When a pair made of O-site C and H in an interstitial position (C_O–H_i) in alpha-quartz SiO2 (charge +1, atom: O with 2 Si at 1.61 to 1.64 Å, 2.6 Å from the defect) is calculated with DFT-r2SCAN, the ground-state Bader charge of O is -1.56 e and the change in O Bader charge relative to the perfect crystal is 0.06 e.